DFT results

Calculations on IrPd₃Al₄ in P4/mmm with r2SCAN-L yield a DOS near E_F (about ±0.2 eV) of 0.278 states/eV per atom.